Compound & Case & Method & Remark & Core-level Zn 2p3/2 binding energy (from the vacuum level of the adsorbate-free surface, calibrated to one measured line) [eV] \\
\hline
fluorinated wurtzite ZnO(10$\bar{1}$0) with 11.9 F per nm² & surface Zn atom (bonded to O and 2 F, and to N of the adsorbate; 0.2 Å below the adsorbate-free surface's top heavy atom) beside intact adsorbed pyridine, areal coverage of 0.75 per square nanometer & PBEsol ΔSCF on r²SCAN+rVV10 geometries & its lab check passed, but had no case like this; the surface is metastable, as it has a lower form; its calibration, in a metal, may not carry over; a bond of the surface opens & 1028.14 \\
bare zinc-blende ZnS(110) & surface Zn atom (bonded to 3 S, and to O of the adsorbate; 0.3 Å below the adsorbate-free surface's top heavy atom) beside intact adsorbed MeOH, areal coverage of 0.82 per square nanometer & r²SCAN ΔSCF on r²SCAN+rVV10 geometries & its lab check passed, but had no case like this; its calibration, in a metal, may not carry over & 1027.15 \\
hydroxylated rutile SnO$_2$(110) with surface densities of 4.7 terminal and 4.7 bridging OH per nm² & Zn atom (bonded to 5 O and Sn of the surface) of the adsorbed product of the step O-H* + O-ZnEt* → (O)2Zn* + C2H6 (earlier: ZnEt2 binds at O-H and loses Et as C2H6), areal coverage of 0.78 per square nanometer & PBEsol ΔSCF on r²SCAN+rVV10 geometries & its lab check passed, but had no case like this; its calibration, in a metal, may not carry over; the product may have lower forms & 1027.57 \\
hydroxylated MgO(111) surface with 13.1 bridging OH groups per nm² & Zn atom (bonded to 2 C, and to O of the surface) of intact adsorbed ZnEt2, areal coverage of 1.09 per square nanometer & PBEsol ΔSCF on r²SCAN+rVV10 geometries & its lab check passed, but had no case like this; its calibration, in a metal, may not carry over & 1024.65 \\